Calculated properties

[PBEsol] CuFe2O6Sr3 in P4/mmm, O_{i}^{×}, 48-atom simulation cell (remark: doubtful): net μ_spin per cell = 26.7 Bohr magnetons
[PET-MAD-S 1.6 (machine-learned potential)] AlAs2Ga6InSb6 in Imm2: Hill shear modulus = 28.08 GPa, isotropic Young's modulus in the Voigt–Reuss–Hill (VRH) scheme = 70.95 GPa, highest Gamma-point phonon wavenumber of the calculated cell = 332.0 cm^-1, ΔH_mix relative to InGa3Sb3As (Amm2) and AlGa3Sb3As (Amm2) = 1.440 meV atom⁻¹, ν_H = 0.263, theoretical Vickers hardness (H_v, empirical model) = 4.241 GPa
[HSE06@PBE] SnGeO4 in Cmmm, (010) surface, 13.1 Å film: calculated VBM–CBM gap = 2.5 eV
[PW91] (10-11)-oriented T2-Al2C2Mg surface, slab thickness = 7.9 Å: calculated smallest valence-to-conduction band gap at the same k-point = 1.796 eV
[PBEsol+D3(BJ)] CaP2Zn2 in C2/m, Si_{P}, 8.33% Si-doped, under +1.5% (11-20) epitaxial strain: calculated largest E_g near the Fermi energy = 0.360 eV, calculated HOMO-LUMO gap = 0.000 eV
[WC] CdMoO6Te in P-421m, nanosheet, 2L: electron affinity = 5.1 eV
[r²SCAN] K4Mg3NiF12 in Im-3m: magnetization M = 0.1 μ_B/atom
[PBEsol] AlCu, slab cut parallel to the (100) plane, ≈11 Å thick, Al → Sn substitution at the outermost Al sites: average nearest-neighbour interatomic distance = 2.523 Å, out-of-plane distance between the outermost atoms = 10.82 Å, distance from a substituted site to the nearest host atom in the film = 2.623 Å
[optB86b-vdW] NbSSe in R3m: average DOS within approximately ±0.2 eV of the Fermi level = 0.860 states/eV per atom, ⟨v_F⟩ = 2.467 10⁵ m/s
[PBEsol] ZrNbCN in R3m: formation energy = -1.2 eV/atom
[PET-OMat-S (machine-learned potential)] L21 AlAu2Mn, v_{Mn}^{×}, 32-atom cell, μ_i = μ_i(pure element): E_f = 0.1 eV
[PBE] C54 Si2Ti in Fddd (remark: doubtful: it includes the strain energy of another functional's geometry): formation energy = -0.6 eV/atom; vs experiment: formation enthalpy -42.9 kcal/mol, or -0.62 eV/atom (298 K)
[SevenNet-l3i5 (machine-learned potential)] InN in F-43m, neutral N vacancy, 32-atom cell, N-rich: E_f = 1.8 eV
[HSE03] I-Cu2S4W, nanosheet, 4L: ionization energy = 6.3 eV
[PBEsol] AlPt, slab cut parallel to the (001) plane, ≈7 Å thick, Al → Ga substitution at the outermost Al sites: average DOS within approximately ±0.2 eV of the Fermi level = 0.324 states/eV per atom
[PBEsol] AgInSn in Cm, (010) surface, 6.4 Å film (remark: doubtful: it includes the strain energy of another functional's geometry): E_surf = 0.7 J/m^2